Calculated properties

| compound | symmetry | system | functional | remark | result |
|---|---|---|---|---|---|
| MoO(acac)* dissociation to Mo(acac)* + O* on the (321) surface of molybdenum | - | acac: acetylacetonate | RPBE//rev-vdW-DF2 | - | activation barrier relative to the adsorbed reactant 0.84 eV |
| amorphous In-Ga-Zn oxide (In:Ga:Zn = 5:1:6) | - | O atom (bonded to 1 In and 3 Zn; to 1 In and 2 Zn without the defect; 2.89 Å from the defect) at an O vacancy (charge +2; the missing O was bonded to 2 In and 2 Zn; nearest metals Zn at 2.1 Å, In at 2.2 Å, In at 2.3 Å, Zn at 2.4 Å and Zn at 3.2 Å) | r²SCAN | such values missed their lab check; a learned potential made the glass | ¹⁷O quadrupole coupling constant (C_Q) -2.86 MHz; quadrupole asymmetry parameter η 0.56 |
| corundum (Al2O3) | - | mercury replacing aluminum, charge +2, spin 1/2, about C1 symmetry, nucleus: Al with 6 O at 1.84 to 1.99 Å, 1.87 Å from the atom with the most spin | r²SCAN on HSE06 geometries | the isotropic part lacks core polarization | ²⁷Al isotropic hyperfine coupling constant -9.37 MHz; axial part b of the aluminum-27 hyperfine interaction (A∥ = A_iso + 2b) 0.83 MHz |
| non-crystalline Zn2SiO4 | - | reaction Zn-O + HF → Zn-F + H-O of one molecule with one Zn-O bond, for a single typical 2.05 Å bond, target Zn 4-fold coordinated by O, leaving O attached to 1 Si and 2 Zn at 104° and 116° to the bond | r²SCAN on r²SCAN+rVV10 geometries | the same calculation in r2SCAN+rVV10 missed its lab check on reaction energies; a learned potential made the glass; other bonds change too; the search is unsure in glasses with a metal | ΔE_rxn (vs. free molecule + empty glass, negative = favourable) 0.86 eV |
| ceria (CeO2) | Fm-3m | C on O's site | r²SCAN with HSE06 band edges | such peaks were too low in GaN | free-to-bound emission peak (radiative hole capture, initial q = +1) 2.03 eV |
| aqueous conversion of [Co(C2H4NO2)3]⁻ (octahedral, quartet, ligand bound by 3 amine N and 3 carboxyl O) to [Co(C2H4NO2)3(H2O)]⁻ (octahedral, quartet, ligand bound by 3 amine N and 2 carboxyl O) | - | balanced by liquid water; ligand, in any protonation state: glycinate | ωB97M-V/SMD//B3LYP-D4 with no outer waters | not checked against measurements | standard Gibbs energy change at 25 °C 27.7 kJ/mol |
| α-cristobalite SiO2(101) with 2.4 OSiMe3 and 2.4 OH per nm² | - | Si atom (bonded to 2 F, and to O of the surface) of intact adsorbed SiF2, coverage 0.61 per nm² | r²SCAN ΔSCF on r²SCAN+rVV10 geometries | not checked against measurements; one of several forms of this termination; at best metastable, as a reacted form is lower | Si 2p3/2 binding energy shift relative to Si bonded to 2 F in gas-phase SiF2 -2.73 eV; Si 2p3/2 initial-state shift vs. Si bound to 2 F in SiF2(g) -1.10 eV; Si 2p3/2 final-state shift (screening part only) vs. Si bonded to 2 F in SiF2(g) -1.63 eV |
| cubic diamond (C) | - | divacancy, net magnetization 1 μB (q = +1), 2 μB (q = 0) | HISS | the spin is unsure; a real capture probably passes through an excited state; such barriers missed their lab check, and real ones can be far lower | Marcus barrier for hole capture in charge state 0 1.36 eV |